r²SCAN+rVV10 on r²SCAN geometries gives cleavage through a sheet of O on N sites in the (100) plane of TiN (space group Fm-3m) (2.79 O per nm² or 1 per 4 primitive cells of the plane, neutral cell, cut between atomic planes 2.12 Å apart, with Ti and N outermost on both sides) (remark: not checked against measurements) a change in the rigid work of separation per O atom (from the pure crystal's) of -0.32 eV, a peak traction (in rigid separation, estimated at r2SCAN's peak opening) of 32.9 GPa and a relative change in the peak traction (from the pure crystal's, estimated at r2SCAN's peak opening) of -3.2 %.